Computed values

G0W0 with the Bethe-Salpeter equation (from r²SCAN) predicts that Cs2HfF6 (cesium hexafluorohafnate) (#164) has a calculated optical bandgap at the G0W0/BSE level of 9.33 eV, a lowest direct exciton energy (G0W0+BSE) of 9.33 eV and a calculated exciton binding energy Eb accounted for in the optical band gap of 2.51 eV. r2SCAN predicts that Ba7BiRu16O48 (#157) has a density of 5.57 g/cm³, an energy relative to the most stable decomposition products of 14 meV atom⁻¹ and a cohesive energy of 5.12 eV atom⁻¹.